{"formula": "CaReF6", "sg": "R-3", "case": "+2% biaxial strain in the (11-20) plane", "xc": "PET-OMat-S (machine-learned potential)", "total energy per atom referenced to zero strain [meV per atom]": 1.095, "average in-plane stress (σxx + σyy)/2 (tensile > 0) [GPa]": 0.758}